[DFT-HSE06] NaW3Se3 in P63/m, hexagonal: calculated band gap = 0.00 eV